DFT results

At the r²SCAN ΔSCF on r²SCAN+rVV10 geometries level, an Al atom (bonded to 3 C, and to O and Al of the surface) of intact adsorbed AlEt3 on bare α-Al2O3(0001) (coverage 0.73 per nm²) (remark: its lab check passed, but had no case like this; its calibration, in a metal, may not carry over; at best metastable, as a reacted form is lower) shows an Al 2p3/2 BE (vs. E_vac of the adsorbate-free surface, one-point calibration to experiment) of 78.35 eV.